Simulation summary

SevenNet-l3i5 (machine-learned potential) gives Hf2CS [R3m, rhombohedral] a formation energy from the elements of -1.33 eV/atom.